DFT results

Ta (tantalum metal), (001) film, approximately 10 Å thick, with Ti on the outermost Ta sites | DFT (PBE) | computed band gap: 0.0 eV
orthorhombic dimolybdenum carbide(010) surface, 6.0 Å thick layer | DFT (PBE) | work function: 3.8 eV [expt.: Mo2C (phase not stated): work function = 4.74 eV]